Compound; Case; Functional; Remark; Result
NH₃* dissociation to NH₂* + H* on PF₃/Ir(111) with 2.9 PF₃ species/nm²; lateral cell area: 1.03 nm²; RPBE//rev-vdW-DF2; -; "transition-state energy relative to the adsorbed reactant 1.44 eV; E_a,rev (from separately adsorbed products) 0.86 eV; E_TS(covered) − E_TS(clean), both relative to the gas phase 0.04 eV"
reaction Rh(MeCp)(chd)* → Rh(chd)* + (MeCp)* on Rh(111) precovered with 1.3 (MeCp) per nm²; 1.57 nm² cell, chd: 1,3-cyclohexadiene; RPBE//rev-vdW-DF2; "the saddle is mainly another motion than the bond's breaking; the reactant is unbound in this method, so this means little"; transition-state energy relative to the adsorbed reactant 1.03 eV